{"formula": "tetragonal RuPt₂Ni₂Ga₅", "sg": "No. 99", "case": "at 6 GPa", "xc": "r2SCAN+rVV10", "density of states within about 0.2 eV of the Fermi level [states/eV per atom]": 0.364}